{"formula": "clean NiSi(010) slab (Miller indices referred to the Pnma cell with b shortest)", "case": "surface Ni atom (bonded to 4 Si, and to S of the adsorbate; 0.2 Å above the adsorbate-free surface's top heavy atom) beside intact adsorbed MeSH, θ = 0.89 nm⁻²", "xc": "RPBE ΔSCF on r2SCAN+rVV10 geometries", "remark": "its lab check passed, but had no case like this; the thin slab distorts; the surface is metastable, as it has a lower form; at best metastable, as a reacted form is lower", "ΔEB(Ni 2p3/2) relative to the substrate line [eV]": -0.64}